Computed values

Tb-doped antipolar orthorhombic Pbca HfO2 with 6.25% Tb on the cation sites and 1.56% charge-compensating O vacancies on the O sites (no applied stress, one SQS realization with cell contents Hf30Tb2O63) was studied in PBEsol (remark: not checked against measurements), where its energy relative to the polar Pca21 phase equals -11.2 meV per formula unit.